Al_N in the TiN(111)/a-HfO₂/TiN(111) stack with 5.2 excess O per nm², electrode termination layer at interface 1, number of Ti neighbours = 6, sheet density 8.6×10¹³/cm²
functional: r2SCAN
remark: one site in one model; the defect moves or rebonds away from this site
nearest-neighbor distance of the Al atom, to N: 1.94 Å
Bader charge of the Al atom: 0.84 e